Calculated properties

Formula, Symmetry, Case, Theory, Remark, A_iso(²⁹Si) [MHz], Silicon-29 dipolar hyperfine coupling constant (A∥ − A_iso)/2 [MHz]
4H-SiC, "P6_3mc, no. 186", "substitutional vanadium impurity at the silicon site adjacent to a substitutional sulfur impurity at the carbon site, 4H polytype, charge +1, spin 1, on the quasi-cubic site of C and the quasi-cubic site of Si, about C3v symmetry, nucleus: Si with 4 C at 1.84 to 1.90 Å, 3.16 Å from the atom with the most spin, mean of 6 alike", DD-PBE0 on HSE06 geometries, the isotropic part lacks core polarization, -6.01, -0.54
c-Si, -, "tellurium at a substitutional site adjacent to bismuth at a substitutional site, charge 0, spin 1/2, about C3v symmetry, nucleus: Si with 4 Si at 2.35 to 2.36 Å, 5.72 Å from the atom with the most spin, mean of 6 alike", r2SCAN on HSE06 geometries, probably depends on the cell's size; the isotropic part lacks core polarization, -20.7, -0.35
HfSiO4, "I4_1/amd, no. 141", "interstitial hydrogen atom adjacent to a substitutional lanthanum impurity at the hafnium site, charge -1, spin 1/2, about C1 symmetry, nucleus: Si with 4 O at 1.62 to 1.64 Å, 1.87 Å from the atom with the most spin", DD-PBE0 on HSE06 geometries, this charge is never the stable one; the isotropic part lacks core polarization, 30.2, -1.48
beta-Si3N4, "P6_3/m, no. 176", "substitutional bismuth impurity at the silicon site, charge -2, spin 1/2, about Cs symmetry, nucleus: Si with 4 N at 1.67 to 1.77 Å, 2.92 Å from the atom with the most spin, mean of 2 alike", DFT-HSE06, the isotropic part lacks core polarization, -10.8, -0.74